Computed values

crystal & system & functional & remark & lower bound on log₁₀(r_TiSi$_2$(001)/r_SiO$_2$) at 150 °C & lower bound on log₁₀(r_TiSi$_2$(001)/r_SiO$_2$) at 250 °C & lower bound on log₁₀(r_TiSi$_2$(001)/r_SiO$_2$) at 350 °C & upper limit of log10 of the uptake rate on TiSi$_2$(001) over that on SiO$_2$ at 150 °C & upper limit of log10 of the uptake rate on TiSi$_2$(001) over that on SiO$_2$ at 250 °C & upper limit of log10 of the uptake rate on TiSi$_2$(001) over that on SiO$_2$ at 350 °C \\
\hline
bare C54-TiSi2(001) versus amorphous SiO2 with 4.1 OH per nm² & initial uptake of Mo(C6H6)2 with no inhibitor, precursor at 10 Pa & transition-state theory on r2SCAN+rVV10 (no better than guessing on published processes) & this method missed its lab check on sticking probabilities; first steps on ideal surfaces, not a film's selectivity; one patch of a glass that a learned potential made; the limits are for a further step that takes 1 s or no time; the slab has a lower form; this approach missed its lab check on selectivity; uptake on SiO2 may be too low; uptake on TiSi2(001) may be too low & -7.1 & -5.5 & -4.4 & -4.1 & -0.5 & 2.0 \\